crystal, case, functional, remark, "mean S-Rh ICOHP (added S bonded to 3 Rh, in an hcp hollow) [eV]", "mean S-Rh bond order ICOBI (added S bonded to 3 Rh, in an hcp hollow)"
"S adsorbed on clean Rh(111), coverage 4.0 nm⁻²", cell area 0.75 nm², r2SCAN+rVV10, from a provisional projection; r2SCAN+rVV10's magnetism here may be an artefact, -3.40, 0.56